Computed values

At the HSE level, Cu2CdGeS2Se2 in No. 42 ((001)-plane biaxial strain: -3.6%) shows a longest distance from S to its first shell of neighbours of 2.527 Å and a strain normal to the (001) plane of 4.577 %.
According to GGA-PBEsol, BeCdO2 in No. 26 (remark: doubtful) has a static dielectric constant of 11.3.
At the HSE level, Sr4ZnIn in P4/mmm shows a lowest optical phonon at the zone centre (negative if imaginary) of 34.50 cm⁻¹.
According to r2SCAN+rVV10, CrFe2I6 in No. 12 (remark: without LO-TO splitting) has a highest zone-center phonon of 244 cm⁻¹.